ZnCu₂GeTe₂S₂ (C2, No. 5) was studied in DFT-HSE06, where its formation energy equals -0.41 eV per atom.
Ce₃Ga intermetallic (Pm3̄m, No. 221) was studied in DFT-r2SCAN, where its formation energy equals -0.33 eV per atom.
Os₈Ir intermetallic (I4/mmm, No. 139) was studied in DFT-r2SCAN, where its formation energy equals 0.70 eV per atom.
NaTl intermetallic (Cmcm, No. 63) was studied in r²SCAN+rVV10, where its formation energy equals -0.11 eV per atom. Experiment gives NaTl (Fd-3m) a formation enthalpy of -33.08 kJ/mol (298 K).
YSc₂N₃ (yttrium scandium nitride) (P3̄m1, No. 164) was studied in DFT-r2SCAN, where its formation energy equals -2.05 eV per atom.
Mg2InPN4 (Pmn21) was studied in DFT-r2SCAN, where its formation energy equals -0.87 eV per atom.
Zr₃Al₃C₅ (zirconium aluminum carbide) (P6₃/mmc, No. 194) was studied in DFT-PBEsol, where its formation energy equals -0.59 eV per atom.
Within DFT-r2SCAN, O'3-NaNiO2 (C2/m) is found to have a formation energy of -1.40 eV per atom.
NbMoTe₄ (niobium molybdenum telluride) (P6̄m2, No. 187) was studied in r²SCAN+rVV10, where its formation energy equals -0.40 eV per atom.
Mg₂CdZn₂Se₅ (magnesium cadmium zinc selenide) (Imm2, No. 44) was studied in r²SCAN+rVV10, where its formation energy equals -1.04 eV per atom.
bixbyite-type Tl₂O₃ was studied in r²SCAN+rVV10, where its formation energy equals -0.84 eV per atom. Experiment gives it a formation enthalpy of -390 kJ/mol (298 K).
Within DFT-r2SCAN, ZrNb3C4 (R-3m) is found to have a formation energy of -0.74 eV per atom.
MnGdGe₂O₇ (Cmme, No. 67) was studied in r²SCAN+U, where its formation energy equals -2.43 eV per atom.
Sc₂BiTe (scandium bismuth telluride) (P6₃/mmc, No. 194) was studied in DFT-r2SCAN, where its formation energy equals -1.10 eV per atom.
Within r²SCAN+D4, As₈Te₃ (R3̄m, No. 166) is found to have a formation energy of 0.05 eV per atom.
Within r²SCAN+rVV10, Y7Cu2Te2 (Imm2) is found to have a formation energy of -0.68 eV per atom.
Within DFT-HSE06, Sr₃GaN₃ (strontium gallium nitride) (P6₃/m, No. 176) is found to have a formation energy of -0.61 eV per atom.
Within DFT-r2SCAN, CaPtF₆ (calcium platinum fluoride) (R3̄, No. 148) is found to have a formation energy of -2.59 eV per atom.
Bi₂AsSe (R3̄m, No. 166) was studied in r²SCAN+rVV10, where its formation energy equals -0.11 eV per atom.
Y₆GaSi₂ (yttrium gallium silicide) (Immm, No. 71) was studied in DFT-r2SCAN, where its formation energy equals -0.61 eV per atom.
KIO₃ (R3c, No. 161) was studied in DFT-r2SCAN, where its formation energy equals -1.03 eV per atom. As measured, KIO3 (P1) has a formation enthalpy of -119.5 kcal/mol (single crystal, 298 K).
Within HSE06+D3, SbAsS₃ (Pnma, No. 62) is found to have a formation energy of -0.20 eV per atom.
CdIn4P4Se (R3m) was studied in DFT-HSE06, where its formation energy equals -0.41 eV per atom.
CsEr₂Ag₃Te₅ (cesium erbium silver telluride) (Cmcm, No. 63) was studied in HSEsol, where its formation energy equals -1.05 eV per atom.